{"compound": "Cd3ZnTe4", "space_group": "I-42m", "method": "r2SCAN+rVV10", "effective mass of conduction electrons within the a–b plane [m_e]": 0.10, "electron effective mass along the c axis [m_e]": 0.11}
{"compound": "BiFeO4", "space_group": "Cmmm", "method": "r2SCAN+U shifted to the HSE06 gap", "calculated blueshift of the absorption onset from the bandgap [eV]": 0.48, "photon energy hν at the 10 per micron onset of direct absorption [eV]": 2.47, "absorption coefficient at 589 nm from direct transitions [per μm]": 4.1, "limiting efficiency of a 0.5-micrometre-thick solar cell based on the direct absorption spectrum [%]": 19.0}
{"compound": "Na3Y3HfS8", "space_group": "R-3m", "method": "r²SCAN", "Pugh's ratio B/G": 1.48, "longitudinal elastic wave velocity (v_l) [km/s]": 4.82, "transverse sound velocity [km/s]": 2.87, "v_m [km/s]": 3.18, "Debye temperature (Θ_D) [K]": 330, "glass limit of κ_lat [W/(m·K)]": 0.71}
{"compound": "TiNbMnRu", "space_group": "P4mm", "method": "r²SCAN", "volume per atom [Å3/atom]": 14}
{"compound": "Sr2Cu3Zn5", "space_group": "P-4m2", "method": "r²SCAN", "ΔE_f [eV atom⁻¹]": -0.1}
{"compound": "CeCuGe2", "space_group": "Cmcm", "method": "r²SCAN", "mean Bader basin volume V_Bader of Ce [Å^3]": 21.5, "mean Bader basin volume V_Bader of Cu [Å^3]": 14.5, "mean Bader basin volume V_Bader of Ge [Å^3]": 21.2}
{"compound": "Zr2V3Mn", "space_group": "R-3m", "method": "r²SCAN", "ω_p [eV]": 3.09, "square root of the mean-square Fermi velocity [×10⁵ m/s]": 2.77, "ρλ [×10⁻¹⁶ Ω m²]": 15.8, "smallest principal plasma frequency [eV]": 2.89, "maximum Drude plasma frequency [eV]": 3.19, "resistivity × MFP along the best axis [×10⁻¹⁶ Ω m²]": 15.0}
{"compound": "Eu2In", "space_group": "Pnma", "method": "r²SCAN", "europium 5d density of states at the Fermi energy per eV per europium atom": 0.80, "europium 4f density of states at the Fermi energy per eV per europium atom": 0.65, "indium 5s density of states at the Fermi energy per eV per indium atom": 0.029, "indium 5p density of states at the Fermi energy per eV per indium atom": 1.19}
{"compound": "SrLuAgS3", "space_group": "C2/m", "method": "r²SCAN", "electron mass parallel to the b-axis [m_e]": 0.34, "electron effective mass along the c axis [m_e]": 0.36, "electron effective mass m* parallel to the reciprocal axis a* [m_e]": 1.0}
{"compound": "YAtBr2", "space_group": "C2/m", "method": "r2SCAN+rVV10 shifted to the HSE06 gap", "refractive index n for 589 nm light polarised at 37° to the c axis": 1.99, "real part of the refractive index at 589 nm with the electric field 51° off the a axis": 2.10, "refractive index at 589 nm for light polarized along b": 2.11}
{"compound": "Ni6CuSb", "space_group": "P-6m2", "method": "r²SCAN", "Sb 5p orbital occupancy per atom": 3.6, "DOS-weighted average of E − E_F over occupied Sb 5p states [eV]": -5.50}
{"compound": "YTe3", "space_group": "Cmcm", "method": "r2SCAN+rVV10", "average net Bader charge per Y atom [e]": 1.82, "average net Bader charge per Te atom [e]": -0.61}
{"compound": "SrAg2SiSeS3", "space_group": "P1", "method": "r²SCAN", "hole mass along an axis tilted 11° from [110] [m_e]": 0.32, "hole mass along an axis tilted 15° from [011] [m_e]": 0.39, "hole mass along an axis tilted 10° from [101] [m_e]": 0.75}
{"compound": "Na3MnCr2O6", "space_group": "C2/m", "method": "r2SCAN+U shifted to the HSE06 gap", "long-wavelength refractive index": 1.97, "electronic contribution to the dielectric constant": 3.87, "real part of the complex refractive index at 589 nm": 2.02, "long-wavelength refractive-index anisotropy": 0.220, "Δn(589 nm)": 0.255, "ν_d": 22}
{"compound": "C2H10O3S", "space_group": "P21/c", "method": "r2SCAN+rVV10", "mean Bader basin volume V_Bader of C [Å^3]": 11.1, "mean Bader basin volume V_Bader of H [Å^3]": 4.4, "mean Bader basin volume V_Bader of O [Å^3]": 18.3, "mean Bader basin volume V_Bader of S [Å^3]": 17.6}
{"compound": "K3SbO3", "space_group": "P213", "method": "r²SCAN", "E_hull [meV atom⁻¹]": 0.0, "cohesive energy of the solid [eV atom⁻¹]": 3.62, "density [g/cm3]": 3.26, "E_form (SOC) [eV atom⁻¹]": -1.667}